DFT results

MFM capacitor at 0 V (ferroelectric: Pca21 Hf0.5Zr0.5O2 (111), both electrodes: Ir (111)), 6 cation planes thick, ordered alloy, fcc Ir strained to fit the film, abrupt single-domain model, polarization counted from cubic fluorite, polarized from bottom to top, with one O vacancy in the outermost layer at the top interface, one per 45 Å², neutral cell
functional: PBEsol with a finer k-mesh on r²SCAN+rVV10 geometries
remark: not checked against measurements
uncorrected vacancy formation energy referenced to O2 at 0 K: 3.13 eV